First-principles data

HSE06 on r²SCAN geometries predicts that a Zn atom (bonded to 4 O at 1.93 to 2.04 Å) in low-density amorphous InGaZnO₄ (5.53 g/cm³) (sample 8, generated by quenching, no defect introduced) (remark: such values missed their lab check; a learned potential made the glass) has a quadrupole coupling C_Q of ⁶⁷Zn of 18.3 MHz.

transition-state theory on optB88-vdW//r²SCAN+rVV10 predicts that tetraisopropoxohafnium adsorbed on a full inhibitor layer of aniline (bound by aniline → C6H6N* + ½ H2; 1.9 per nm²) on clean ruthenium (0001) surface (simulation cell cross-section 1.57 nm²) (remark: not checked against measurements; with estimated vibrations) has a Arrhenius activation energy of molecular desorption (250 °C) of 2.12 eV, a log10 of the rate constant of molecular desorption in s⁻¹ (150 °C) of -3.8, a log10 of the rate constant of molecular desorption in s⁻¹ (250 °C) of 1.1 and a log10 of the rate constant of molecular desorption in s⁻¹ (350 °C) of 4.4.

transition-state theory on rev-vdW-DF2//r²SCAN+rVV10 predicts that MoO2Cl2 adsorbed on a full inhibitor layer of 1,2,4-triazole (bound by triazole + OH* → C2H2N3* + H2O; 3.4 per nm²), less one molecule per cell, on a-SiO₂ with a surface OH coverage of 4.1 per nm² (simulation cell cross-section 1.45 nm²) (remark: not checked against measurements; one patch of a glass that a learned potential made; the slab has a lower form; with estimated vibrations) has a Arrhenius activation energy of molecular desorption (400 °C) of 0.91 eV, a log10 of the rate constant of molecular desorption in s⁻¹ (250 °C) of 8.8, a log10 of the rate constant of molecular desorption in s⁻¹ (400 °C) of 10.7 and a log10 of the rate constant of molecular desorption in s⁻¹ (550 °C) of 11.9.

r²SCAN gives the Σ5 (310)[001] symmetric tilt coincidence-site-lattice boundary in CsCl-type RuAl with Al occupying the Ru site (antisite on the Ru sublattice, 1.2 Å from the boundary plane, areal density 1/0.84 nm⁻²) (remark: not checked against measurements) a segregation energy from a substitutional site in bulk RuAl (negative if bound) of 0.50 eV.

ωB97M-V//ωB97X-D3(BJ) predicts that the gas-phase dissociation CF2=CH⁺ → CF2C + H⁺ (parent molecule: 2,2-difluorovinyl radical) (remark: not checked against measurements; a ground state's spin is unsure) has a dissociation energy at 0 K of 7.62 eV.

HSE predicts that N_O in ferroelectric orthorhombic hafnium dioxide (charge +2, spin 1/2, on the O site with 3 Hf at a mean 2.10 Å, about C1 symmetry, nucleus: Hf with 6 O at 1.99 to 2.28 Å and 1 N at 2.10 Å, 2.1 Å from the atom with the most spin) (remark: the electron may be partly the host's own; the isotropic part lacks core polarization) has a principal ¹⁷⁷Hf hyperfine value (smallest in size) of -11.4 MHz, a principal ¹⁷⁷Hf hyperfine value (middle in size) of -16.9 MHz and a principal ¹⁷⁷Hf hyperfine value (largest in size) of -18.4 MHz.

r²SCAN ΔSCF on r²SCAN+rVV10 geometries predicts that a surface Ti atom (bonded to 7 Si, and to C of the adsorbate; 0.1 Å above the adsorbate-free surface's top heavy atom) beside intact adsorbed AlMe3 on bare C54-phase TiSi₂(001) (coverage 0.64 × 10¹⁴ cm⁻²) (remark: its lab check passed, but had no case like this; the thin slab distorts; the surface is metastable, as it has a lower form; a bond of the surface opens) has a core-level Ti 2p3/2 binding-energy shift (relative to the substrate's own line) of 0.74 eV, an initial-state part of the Ti 2p3/2 shift (relative to the substrate's own line) of 1.11 eV and a final-state (screening) part of the Ti 2p3/2 shift (relative to the substrate's own line) of -0.37 eV.

r²SCAN+rVV10//rev-vdW-DF2 gives SiH₃SiH₂SiH₂(ads) → SiH₂SiH₂(ads) + SiH₃(ads) on NiSi₂(111) with Si termination (remark: not checked against measurements) a reaction energy (each species adsorbed separately) of -1.06 eV.